Calculated properties

We ran HSE06+rVV10 on r2SCAN+rVV10 geometries on one Sb atom on a free-standing octahedral (1T) ZrS2 monolayer missing one S atom from the upper face and a nearest S atom from the lower face (adatom at its adsorption site, supercell with 46 sheet atoms) (remark: the spin state depends on the k-mesh) and found that its HOMO energy relative to the vacuum level on the atom's side is -5.39 eV and its lowest unoccupied eigenvalue aligned to the electrostatic vacuum potential on the atom's side is -5.04 eV. When single hafnium adatom on suspended monolayer WSe2 (1H polytype) without defects (adatom at its adsorption site, supercell with 81 sheet atoms) is calculated with r2SCAN+rVV10, the HOMO energy relative to the vacuum level on the atom's side is -3.86 eV and the lowest unoccupied eigenvalue aligned to the electrostatic vacuum potential on the atom's side is -3.55 eV. We ran r2SCAN+rVV10 on single In atom on freestanding monolayer 1H-MoSe2 with one Mo and three adjacent Se atoms removed from the upper face (at its adsorption site for approach from above, sheet supercell of 77 atoms) and found that its HOMO energy relative to the vacuum level on the atom's side is -5.11 eV and its lowest unoccupied eigenvalue aligned to the electrostatic vacuum potential on the atom's side is -4.55 eV. When single cobalt adatom on suspended monolayer WSe2 (1H polytype) without defects (adatom at its adsorption site, supercell with 81 sheet atoms) is calculated with r2SCAN+rVV10, the HOMO energy relative to the vacuum level on the atom's side is -4.41 eV and the lowest unoccupied eigenvalue aligned to the electrostatic vacuum potential on the atom's side is -3.69 eV. When one Li atom on free-standing monolayer 1H-WS2 with a vacancy of one W and all its six S neighbours (where it lands, in a periodic sheet of 74 atoms) is calculated with HSE06+rVV10 on r2SCAN+rVV10 geometries, the HOMO energy relative to the vacuum level on the atom's side is -5.81 eV and the lowest unoccupied eigenvalue aligned to the electrostatic vacuum potential on the atom's side is -5.14 eV. When one Co atom on free-standing monolayer 1H-WS2 with a vacancy of one W and three of its S neighbours (cut from the upper face) (where it lands from above, in a periodic sheet of 77 atoms) is calculated with HSE06+rVV10 on r2SCAN+rVV10 geometries, the HOMO energy relative to the vacuum level on the atom's side is -5.92 eV and the lowest unoccupied eigenvalue aligned to the electrostatic vacuum potential on the atom's side is -5.32 eV. We ran r2SCAN+rVV10 on free-standing monolayer h-BN with a 21.8° tilt boundary of pentagons and heptagons, with B-B bonds (96-atom supercell of the sheet) (remark: the cell has a second, opposite boundary) and found that its highest filled level relative to the vacuum (upper face) is -5.38 eV and its lowest empty level relative to the vacuum (upper face) is -2.05 eV. We ran r2SCAN+rVV10 on free-standing monolayer 1T-PtSe2 with two Se vacancies, one in each face and as close as they can be (in a periodic sheet of 46 atoms) and found that its highest occupied level relative to vacuum is -5.62 eV and its E_LUMO − E_vac is -4.86 eV. When one Mg atom on free-standing pristine monolayer 1T-PtSe2 (where it lands, in a periodic sheet of 48 atoms) is calculated with r2SCAN+rVV10, the HOMO energy relative to the vacuum level on the atom's side is -4.69 eV and the lowest unoccupied eigenvalue aligned to the electrostatic vacuum potential on the atom's side is -3.91 eV. We ran r2SCAN+rVV10 on one Na adatom on free-standing monolayer h-BN with a four-atom hole (one N and its three neighbours) whose 6 rim atoms each carry one H (adatom at its adsorption site, supercell with 74 sheet atoms) and found that its HOMO energy relative to the vacuum level on the atom's side is -3.15 eV and its lowest unoccupied eigenvalue aligned to the electrostatic vacuum potential on the atom's side is -2.02 eV. When one Mo atom on free-standing monolayer 1H-WSe2 with one Se vacancy in the upper face (where it lands from above, in a periodic sheet of 80 atoms) is calculated with r2SCAN+rVV10, the HOMO energy relative to the vacuum level on the atom's side is -4.77 eV and the lowest unoccupied eigenvalue aligned to the electrostatic vacuum potential on the atom's side is -4.15 eV. When one W atom on free-standing single-layer trigonal-prismatic (1H) MoS2 with one top-face S vacancy, at 6% biaxial tensile strain (at its adsorption site for approach from above, sheet supercell of 80 atoms) is calculated with r2SCAN+rVV10, the HOMO energy relative to the vacuum level on the atom's side is -5.65 eV and the lowest unoccupied eigenvalue aligned to the electrostatic vacuum potential on the atom's side is -5.29 eV. When one Sn atom on free-standing pristine monolayer 1T-PtS2 (where it lands, in a periodic sheet of 48 atoms) is calculated with r2SCAN+rVV10 (remark: the spin state depends on the k-mesh), the HOMO energy relative to the vacuum level on the atom's side is -4.99 eV and the lowest unoccupied eigenvalue aligned to the electrostatic vacuum potential on the atom's side is -4.40 eV. We ran r2SCAN+rVV10 on single Mn atom on free-standing ML 1H-WS2 with a pair of nearest-neighbour vacant S columns (adatom at its adsorption site, supercell with 77 sheet atoms) and found that its HOMO energy relative to the vacuum level on the atom's side is -5.36 eV and its lowest unoccupied eigenvalue aligned to the electrostatic vacuum potential on the atom's side is -4.65 eV. When one Al atom on free-standing pristine monolayer 1H-MoS2, at 6% biaxial tension (where it lands, in a periodic sheet of 81 atoms) is calculated with r2SCAN+rVV10 (remark: the spin state depends on the k-mesh), the HOMO energy relative to the vacuum level on the atom's side is -5.27 eV and the lowest unoccupied eigenvalue aligned to the electrostatic vacuum potential on the atom's side is -5.11 eV. When one Hf atom on free-standing monolayer 1H-MoS2 with a vacancy of one Mo and three of its S neighbours (cut from the upper face) (where it lands from above, in a periodic sheet of 77 atoms) is calculated with HSE06+rVV10 on r2SCAN+rVV10 geometries, the HOMO energy relative to the vacuum level on the atom's side is -6.25 eV and the lowest unoccupied eigenvalue aligned to the electrostatic vacuum potential on the atom's side is -5.54 eV. When one Sb atom on an ideal, vacancy-free InSe ML membrane (freestanding) (adatom at its adsorption site, supercell with 64 sheet atoms) is calculated with r2SCAN+rVV10, the HOMO energy relative to the vacuum level on the atom's side is -5.49 eV and the lowest unoccupied eigenvalue aligned to the electrostatic vacuum potential on the atom's side is -4.20 eV. When one magnesium atom on free-standing monolayer 1H-WSe2 with a vacancy of one tungsten and all its six selenium neighbours (adatom at its adsorption site, supercell with 74 sheet atoms) is calculated with HSE06+rVV10 on r2SCAN+rVV10 geometries, the HOMO energy relative to the vacuum level on the atom's side is -5.63 eV and the lowest unoccupied eigenvalue aligned to the electrostatic vacuum potential on the atom's side is -5.11 eV. We ran HSE06+rVV10 on r2SCAN+rVV10 geometries on Pd (single atom) / free-standing pristine 1L 1T-HfS2 (adatom at its adsorption site, supercell with 48 sheet atoms) and found that its HOMO energy relative to the vacuum level on the atom's side is -6.66 eV and its lowest unoccupied eigenvalue aligned to the electrostatic vacuum potential on the atom's side is -4.77 eV. When one Pt atom on free-standing pristine monolayer 1T-ZrS2 (where it lands, in a periodic sheet of 48 atoms) is calculated with r2SCAN+rVV10, the HOMO energy relative to the vacuum level on the atom's side is -6.32 eV and the lowest unoccupied eigenvalue aligned to the electrostatic vacuum potential on the atom's side is -5.17 eV. When single lithium adatom on suspended monolayer WSe2 (1H polytype) without defects (adatom at its adsorption site, supercell with 81 sheet atoms) is calculated with r2SCAN+rVV10 (remark: the spin state depends on the k-mesh), the HOMO energy relative to the vacuum level on the atom's side is -3.33 eV and the lowest unoccupied eigenvalue aligned to the electrostatic vacuum potential on the atom's side is -3.25 eV. We ran r2SCAN+rVV10 on single gallium adatom on suspended monolayer MoS2 (1H polytype) without defects (adatom at its adsorption site, supercell with 81 sheet atoms) (remark: the spin state depends on the k-mesh) and found that its HOMO energy relative to the vacuum level on the atom's side is -4.17 eV and its lowest unoccupied eigenvalue aligned to the electrostatic vacuum potential on the atom's side is -4.09 eV. We ran HSE06+rVV10 on r2SCAN+rVV10 geometries on Ta/InSe monolayer with one upper-face Se monovacancy (one Ta atom, no substrate) (at its adsorption site for approach from above, sheet supercell of 63 atoms) and found that its HOMO energy relative to the vacuum level on the atom's side is -5.55 eV and its lowest unoccupied eigenvalue aligned to the electrostatic vacuum potential on the atom's side is -4.20 eV. We ran r2SCAN+rVV10 on free-standing monolayer 1H-WS2 with a vacancy of one W and all its six S neighbours (74-atom supercell of the sheet) and found that its highest occupied level relative to vacuum is -5.60 eV and its E_LUMO − E_vac is -5.21 eV. We ran HSE06+rVV10 on r2SCAN+rVV10 geometries on free-standing defect-free h-BN monolayer with one Pd adatom, at 2% biaxial tensile strain (adatom at its adsorption site, supercell with 72 sheet atoms) and found that its HOMO energy relative to the vacuum level on the atom's side is -5.38 eV and its lowest unoccupied eigenvalue aligned to the electrostatic vacuum potential on the atom's side is -2.18 eV. We ran HSE06+rVV10 on r2SCAN+rVV10 geometries on one Li atom on free-standing monolayer 1H-MoSe2 with one Mo vacancy (where it lands, in a periodic sheet of 80 atoms) and found that its HOMO energy relative to the vacuum level on the atom's side is -5.61 eV and its lowest unoccupied eigenvalue aligned to the electrostatic vacuum potential on the atom's side is -4.94 eV. When one K atom on a free-standing trigonal-prismatic (1H) WS2 monolayer lacking one S atom in the upper face and the S atom directly beneath it (adatom at its adsorption site, supercell with 79 sheet atoms) is calculated with r2SCAN+rVV10, the HOMO energy relative to the vacuum level on the atom's side is -4.19 eV and the lowest unoccupied eigenvalue aligned to the electrostatic vacuum potential on the atom's side is -3.74 eV. When one Ir atom on free-standing monolayer h-BN with a divacancy (where it lands, in a periodic sheet of 70 atoms) is calculated with HSE06+rVV10 on r2SCAN+rVV10 geometries, the HOMO energy relative to the vacuum level on the atom's side is -5.57 eV and the lowest unoccupied eigenvalue aligned to the electrostatic vacuum potential on the atom's side is -3.77 eV. When free-standing defect-free h-BN monolayer with one Ru adatom, at 6% biaxial tensile strain (adatom at its adsorption site, supercell with 72 sheet atoms) is calculated with HSE06+rVV10 on r2SCAN+rVV10 geometries, the HOMO energy relative to the vacuum level on the atom's side is -5.12 eV and the lowest unoccupied eigenvalue aligned to the electrostatic vacuum potential on the atom's side is -2.57 eV. When one Ag atom on free-standing pristine monolayer h-BN, at 6% biaxial tension (where it lands, in a periodic sheet of 72 atoms) is calculated with r2SCAN+rVV10, the HOMO energy relative to the vacuum level on the atom's side is -4.49 eV and the lowest unoccupied eigenvalue aligned to the electrostatic vacuum potential on the atom's side is -3.26 eV. When Bi adatom on freestanding 1H-MoS2 (monolayer) with one Mo atom substituted by Nb (adatom at its adsorption site, supercell with 81 sheet atoms) is calculated with r2SCAN+rVV10, the HOMO energy relative to the vacuum level on the atom's side is -5.59 eV and the lowest unoccupied eigenvalue aligned to the electrostatic vacuum potential on the atom's side is -4.34 eV. We ran HSE06+rVV10 on r2SCAN+rVV10 geometries on single Fe atom on free-standing monolayer 1H-MoS2 with one S of the top layer substituted by O (at its adsorption site for approach from above, sheet supercell of 81 atoms) and found that its HOMO energy relative to the vacuum level on the atom's side is -4.78 eV and its lowest unoccupied eigenvalue aligned to the electrostatic vacuum potential on the atom's side is -4.05 eV.